| formula | system | functional | density of states within about 0.2 eV of the Fermi energy [states/eV per atom] | ⟨v_F⟩ [10⁵ m/s] |
|---|---|---|---|---|
| NaCl-type HgTe | at 4 GPa | TASK | 0.513 | 8.646 |